r2SCAN meta-GGA gives a near-interfacial N-DB (backed by 2 Si, H added) in the Si2N2O/Si(001) stack (0.4 Å into the amorphous Si2N2O from interface 1) (remark: one site in one model; the defect moves or rebonds away from this site; a lower structure may be missing; not checked against measurements) a binding energy (positive if bound) relative to interstitial H 4.5 Å into the amorphous Si2N2O (Fermi level at mid-gap of Si) of 0.04 eV and a binding energy (positive if bound) relative to interstitial H 4.5 Å into the amorphous Si2N2O (Fermi level at the CBM of Si) of 0.41 eV.